Simulation summary

Crystal & System & Functional & Remark & Result \\
\hline
HCl adsorbed on β-Si3N4(0001) with 6.0 OH and 6.0 NH per nm² & coverage 0.67 per nm², intact & RPA+rSE@PBEsol//r2SCAN+rVV10 & not checked against measurements; the surface is metastable, as it has a lower form & E$_{ad}$ (negative values indicate attraction to the surface) -0.26 eV \\
MeOH adsorbed on amorphous Al2O3 with 7.2 OH per nm² & molecularly adsorbed at 0.90 per nm² & RPA@PBEsol//r2SCAN+rVV10 & not checked against measurements; one small patch, and a learned potential made the glass; the surface is metastable, as it has a lower form & E$_{ad}$ (negative values indicate attraction to the surface) -0.96 eV \\
NH$_{3}$(ads) on Si$_{0.5}$Ge$_{0.5}$(100)-(2×1)-H, with two H per dimer, one on each atom & molecularly adsorbed at 0.82 per nm² & RPA+rSE@PBEsol//r2SCAN+rVV10 & not checked against measurements; one random arrangement of the alloy & E$_{ad}$ (negative values indicate attraction to the surface) -0.29 eV \\
Ir(acac)3 adsorbed on Ir(111) precovered with 3.7 NH per nm² & 1.61 nm² cell, acac: acetylacetonate & rev-vdW-DF2 & this method missed its lab check on clean surfaces; the search may have missed a lower arrangement of the layer & adsorption energy, with more negative values meaning stronger binding -1.18 eV \\
FNO on α-cristobalite SiO$_{2}$(101) with 4.9 single silanols per nm² & molecularly adsorbed at 0.61 per nm² & r2SCAN+rVV10 in VASP & this method missed its lab check & E$_{ad}$ (negative values indicate attraction to the surface) -0.54 eV \\
CF$_{2}$ on hydroxylated m-HfO$_{2}$ ($\bar{1}$11) with 2.3 on-top OH, 2.3 bridging OH and 2.3 co-adsorbed H$_{2}$O molecules per nm² & molecularly adsorbed at 0.76 per nm² & HSE06-D3//r2SCAN+rVV10 & not checked against measurements; at best metastable, as a reacted form is lower in r2SCAN+rVV10; a bond of the surface opens & E$_{ad}$ (negative values indicate attraction to the surface) -1.46 eV \\
adsorbed N$_{2}$ on bare Ti(0001) & molecularly adsorbed at 0.84 per nm² & vdW-DF2 & the same calculation in r2SCAN+rVV10 missed its lab check & E$_{ad}$ (negative values indicate attraction to the surface) -3.08 eV \\
WF$_{6}$/GaN(10$\bar{1}$0) adsorption system with a bare substrate & molecularly adsorbed at 1.01 per nm² & rev-vdW-DF2//r2SCAN+rVV10 & not checked against measurements; partly dissociated, with a bond stretched by over 18% & E$_{ad}$ (negative values indicate attraction to the surface) -2.00 eV \\
SiH3(NEt2) adsorbed on Si(100)-(2×1), with one OH and one H on each dimer, and every OH on the same side of the row & molecularly adsorbed at 0.85 per nm² & rev-vdW-DF2//r2SCAN+rVV10 & not checked against measurements & E$_{ad}$ (negative values indicate attraction to the surface) -0.67 eV \\
C2H4 adsorbed on Al/Ni-terminated NiAl(110) precovered with 4.3 CN per nm² & 0.94 nm² cell & rev-vdW-DF2 & this method missed its lab check on clean surfaces; the search may have missed a lower arrangement of the layer & adsorption energy, with more negative values meaning stronger binding -0.60 eV; adsorption energy relative to that on the clean surface (positive = destabilized) -0.11 eV \\
atomic N adsorbed on 4H-SiC(0001), with one OH on each top Si atom & coverage of 1.02 nm⁻² & HSE06-D3//r2SCAN+rVV10 & not checked against measurements; an idealized termination; at best metastable, as a reacted form is lower in r2SCAN+rVV10 & E$_{ad}$ (negative values indicate attraction to the surface) -0.06 eV; adsorption energy E$_{ads}$, with ½ E(N$_{2}$) as the adsorbate reference 4.84 eV \\
N$_{2}$H$_{4}$ on Mo(110) with preadsorbed ethylbenzene (1.1 molecules/nm²) & 1.75 nm² cell, PhEt: ethylbenzene & r2SCAN+rVV10//rev-vdW-DF2 & the same calculation in rev-vdW-DF2 missed its lab check on clean surfaces & adsorption energy, with more negative values meaning stronger binding -1.66 eV \\
CH$_{3}$N(CH$_{3}$)CHO/Cu(111) & - & r2SCAN+rVV10//rev-vdW-DF2 & the same calculation in rev-vdW-DF2 missed its lab check & adsorption energy, with more negative values meaning stronger binding -0.88 eV; E$_{form}$ using CH$_{4}$, NH$_{3}$, H$_{2}$O and H$_{2}$ gases as references 3.09 eV \\
AlH$_{3}$/Ni(111) & - & rev-vdW-DF2 & this method missed its lab check & adsorption energy, with more negative values meaning stronger binding -2.49 eV; reaction energy for formation from Al(s) and H$_{2}$(g) -1.11 eV \\
GaMe3 adsorbed on bare anatase TiO2(101) & molecularly adsorbed at 0.86 per nm² & r2SCAN+rVV10 & not checked against measurements & E$_{ad}$ (negative values indicate attraction to the surface) -1.13 eV \\
H2O adsorbed on bare α-MoO3(010) & coverage 0.77 per nm², intact & rev-vdW-DF2//r2SCAN+rVV10 & - & E$_{ad}$ (negative values indicate attraction to the surface) -0.25 eV \\
SiBrCl3 adsorbed on Si-terminated ZrSi2(021) (axes c < a < b) & - & RPBE//rev-vdW-DF2 & the same calculation in rev-vdW-DF2 missed its lab check & adsorption energy, with more negative values meaning stronger binding 0.25 eV; E$_{form}$ using HCl, SiH$_{4}$, HBr and H$_{2}$ gases as references -2.46 eV \\
HCOOH over hydroxylated h-La$_{2}$O$_{3}$(0001) (hexagonal, 10.0 OH per nm²) & molecularly adsorbed at 0.83 per nm² & RPBE-D3//r2SCAN+rVV10 & not checked against measurements; one of several forms of this termination; the surface is metastable, as it has a lower form; at best metastable, as a reacted form is lower in r2SCAN+rVV10; a bond of the surface opens & E$_{ad}$ (negative values indicate attraction to the surface) -0.25 eV \\
F* on Si-terminated Mo$_{3}$Si(110) (* = surface-bound atom) & - & RPBE//rev-vdW-DF2 & the same calculation in rev-vdW-DF2 missed its lab check & adsorption energy, with more negative values meaning stronger binding -4.70 eV; ΔE$_{f}$ [HF(g)/H$_{2}$(g) reference] -1.01 eV \\
ZnCl$_{2}$/Ru(0001) & - & rev-vdW-DF2 & this method missed its lab check; some starts fell apart, so it may be short-lived & adsorption energy, with more negative values meaning stronger binding -1.94 eV; E$_{f}$ [reference phases: Zn(s), HCl(g), H$_{2}$(g)] -2.73 eV \\
I2/Al$_{3}$Ta(110) (Al-terminated) & - & r2SCAN+rVV10//rev-vdW-DF2 & the same calculation in rev-vdW-DF2 missed its lab check; some starts fell apart, so it may be short-lived & adsorption energy, with more negative values meaning stronger binding -1.51 eV; ΔE$_{f}$ [HI(g)/H$_{2}$(g) reference] -1.42 eV \\
Rh(hfac)(CO)2 adsorbed on Rh(211) & hfac: hexafluoroacetylacetonate & optB88-vdW//rev-vdW-DF2 & the same calculation in rev-vdW-DF2 missed its lab check & adsorption energy, with more negative values meaning stronger binding -3.93 eV; formation energy (reference states: Rh(s), CH$_{4}$(g), H$_{2}$O(g), HF(g), H$_{2}$(g)) 9.65 eV \\
CH$_{3}$/RuAl(100) (Al-terminated) & - & rev-vdW-DF2 & this method missed its lab check & adsorption energy, with more negative values meaning stronger binding -2.35 eV; ΔE$_{f}$ [CH$_{4}$(g)/H$_{2}$(g) reference] 0.11 eV \\
WF$_{6}$/MgO(100) adsorption system with a bare substrate & molecularly adsorbed at 0.71 per nm² & rev-vdW-DF2//r2SCAN+rVV10 & not checked against measurements; a bond of the surface opens & E$_{ad}$ (negative values indicate attraction to the surface) -1.77 eV \\